An O atom (neighbours Ga at 1.87 Å (which has 4 O), Ga at 1.88 Å (4 O), Zn at 1.91 Å (4 O)) in amorphous InGaZnO4 of low density (4.75 g/cm³) (defect-free, quenched sample 5) was studied in HSE06 ΔSCF on r²SCAN geometries (remark: not checked against measurements; a learned potential made the glass), where its ΔBE(O 1s) relative to the O mean in the defect-free film equals 0.85 eV.